Calculated properties

We ran r2SCAN on WFe3 [Pm-3m] (remark: without LO-TO splitting) and found that its highest zone-center phonon frequency is 299 cm⁻¹. We ran GFN1-xTB (tight binding) on Ru7Ir [P-6m2, #187] and found that its volume is 14 Å³ per atom. We ran r2SCAN on Ba4Bi3SbO10 [P1, #1] and found that its volume is 19 Å³ per atom. We ran PET-OMat-S (machine-learned potential) on Sc3ZrTi2Co6 [Cmmm, #65] and found that its bulk modulus is 123 GPa.